transition-state theory on r2SCAN+rVV10 gives the reaction [C5H6O2]H* + Hf(OtBu)4 → [C5H6O2]Hf(OtBu)3* + tBuOH (Hf(OtBu)4 = tetrakis(tert-butoxo)hafnium) at a full inhibitor layer of acetylacetone (enol) (bound by Hacac → C5H7O2* + ½ H2; 2.5 per nm²) on clean Ru(0001) surface (1.57 nm² cell, gas at 10 Pa) (remark: not checked against measurements; with estimated vibrations) a log10 of the net rate per site in s⁻¹, ignoring competing reactions (150 °C) of -4.0, a log10 of the net rate per site in s⁻¹, ignoring competing reactions (250 °C) of -3.4 and a log10 of the net rate per site in s⁻¹, ignoring competing reactions (350 °C) of -3.4.

transition-state theory on r2SCAN+rVV10 gives the reaction Hf(NMe2)4 → Hf(NMe2)3* + NMe2* (Hf(NMe2)4 = tetrakis(dimethylamido)hafnium) at a full inhibitor layer of (dimethylamino)trimethylsilane (bound by SiMe3(NMe2) + H* → SiC3H9* + C2H7N; 3.1 per nm²) on monoclinic HfO2(-111) hydroxylated to 2.3 OH/nm² at terminal sites and 2.3 OH/nm² at bridging sites (1.31 nm² cell, gas at 10 Pa) (remark: not checked against measurements; from a constrained structure, not a true saddle; with estimated vibrations) a log10 of the rate constant of the reaction from the adsorbed state in s⁻¹ (250 °C) of -37.0.

transition-state theory on optB88-vdW//r2SCAN+rVV10 predicts that the reaction [C4H9S]* + MoOF4 → F* + [C4H9S]MoOF3* at a full inhibitor layer of butanethiol (bound by BuSH → C4H9S* + ½ H2; 6.1 per nm²) on clean W(110) surface (1.48 nm² cell, gas at 10 Pa) (remark: not checked against measurements; from a constrained structure, not a true saddle; the adsorbed precursor is ionized, so this holds only at about one per cell; the separated products may be too high; the top may be a constrained point on the way into the layer; with estimated vibrations) has a log10 of the net rate per site in s⁻¹, ignoring competing reactions (250 °C) of -11.1, a log10 of the net rate per site in s⁻¹, ignoring competing reactions (400 °C) of -8.9 and a log10 of the net rate per site in s⁻¹, ignoring competing reactions (550 °C) of -8.3.

transition-state theory on rev-vdW-DF2//r2SCAN+rVV10 gives the reaction [C6H6N]* + MoO2Cl2 → Cl* + [C6H6N]MoO2Cl at a full inhibitor layer of aniline (bound by aniline → C6H6N* + ½ H2; 3.7 per nm²) on clean Cu(110) surface (1.08 nm² cell, gas at 10 Pa) (remark: not checked against measurements; from a constrained structure, not a true saddle; the top may be a constrained point on the way into the layer; with estimated vibrations) a log10 of the net rate per site in s⁻¹, ignoring competing reactions (250 °C) of -1.8, a log10 of the net rate per site in s⁻¹, ignoring competing reactions (400 °C) of -1.5 and a log10 of the net rate per site in s⁻¹, ignoring competing reactions (550 °C) of -1.3.